DFT results

formula & space group & system & method & result \\
\hline
ordered MgTe$_{0.25}$Se$_{0.75}$ & Pmn2$_1$ & ion: Sb3+, site: Mg3 & r2SCAN with spin-orbit coupling, ΔSCF & Stokes shift of Sb³⁺ 0.92 eV \\
BeN$_4$Si$_2$Zn & I-4 & - & r2SCAN & bulk modulus 224 GPa \\